| Compound | Case | Functional | Remark | Result |
|---|---|---|---|---|
| CuPd(110) in contact with Sr-terminated orthorhombic perovskite-structured SrSnO3(010) | - | r²SCAN+rVV10 with HSE06 band edges | - | Schottky barrier height for electrons 0.82 eV |
| Pm-3m MgPd(110) on Cmcm InVO4(001) | - | r²SCAN+rVV10 | - | closest atomic contact across the interface 1.98 Å; interface dipole 0.02 eV |
| film of La2Hf2O7(110) (Fd-3m) on Pd(110) (Fm-3m) | - | r²SCAN+rVV10 | this method missed its lab check | clamped-ion relative permittivity of the film in the thickness direction 4.33 |
| Im-3m Ra(110) on F-43m AgI(110) | - | r²SCAN+rVV10 with HSE06 band edges | this method failed a lab check: a barrier's change between two metals on one substrate | Schottky barrier height for electrons 0.59 eV; Schottky barrier height for holes 1.68 eV |
| film of YPt3(100) (Pm-3m) on Cu3Sn(001) (Pmmn) | - | r²SCAN+rVV10 | - | W_sep 3.26 J m⁻²; closest atomic contact across the interface 2.49 Å; CPD 0.70 eV |
| ZrSe2(0001) (P-3m1) with a HfIr3(100) (Pm-3m) overlayer | - | r²SCAN+rVV10 with HSE06 band edges | this method failed a lab check: a barrier's change between two metals on one substrate | Schottky barrier height for electrons 0.15 eV; Schottky barrier height for holes 0.69 eV |
| InAs1−xPx (x = 0.625)/InAs1−xPx (x = 0.5) heterostructure, pseudomorphic on InAs0.5P0.5(001) | - | HSE06 with spin–orbit coupling | - | conduction band offset ΔE_c (positive if lower in InAs0.375P0.625) -0.053 eV; valence band offset ΔE_v (positive if lower in InAs0.5P0.5) -0.037 eV; computed E_g(InAs0.375P0.625) 0.903 eV; computed E_g(InAs0.5P0.5) 0.814 eV |
| Zn in place of Ge or Si at the interface of Ge on Si0.25Ge0.75(001) | 1.59×10¹⁴ per cm² | HSE06 | the alloy is an ordered stand-in | interfacial segregation energy relative to bulk Si0.25Ge0.75 -0.15 eV; segregation energy from bulk Ge 0.05 eV; partition energy ΔE (in Ge − in Si0.25Ge0.75) -0.20 eV |